The reaction F* + Hf(NMe2)4 → NMe2* + HfF(NMe2)3 (Hf(NMe2)4 = tetrakis(dimethylamido)hafnium) on TiN(111), with a full layer of F in the places of the next N (0.93 nm² cell) was studied in RPBE//r²SCAN+rVV10 (remark: r2SCAN+rVV10 missed its lab check on barriers; crowded by its periodic images; the saddle may be that of another motion), where its activation barrier from the adsorbed state equals 2.61 eV and its ΔE‡ relative to the separated reactants equals 3.42 eV.